DFT results

r2SCAN+rVV10 gives KYbSe2 (space group #166) a formation energy of -1.83 eV per atom.
DFT (r2SCAN) predicts that Ba3Ge2N2 (space group #11) has a formation energy of -0.76 eV per atom.
r2SCAN+rVV10 predicts that MgMnF5 (space group #15) has a formation energy of -3.19 eV per atom.
DFT (r2SCAN) predicts that Ti4CuAg (space group #123) has a formation energy of -0.08 eV per atom.
DFT (r2SCAN) predicts that ErMn2Si2 (space group #139) has a formation energy of -0.63 eV per atom.
DFT (r2SCAN) predicts that Ca2Pd2Al (space group C2/c) has a formation energy of -0.79 eV per atom.
HSEsol gives MgCd24Be5Se30 (space group #5) a formation energy of -0.77 eV per atom.
r2SCAN+rVV10 gives BiSc7S5 (space group #63) a formation energy of -1.80 eV per atom.